MS-PBEl predicts that Si substituting for As in Ag3AsSe4 (space group P-43m) (1 in 4) (remark: doubtful: it includes the strain energy of another functional's geometry) has a substitution energy of -1.14 eV.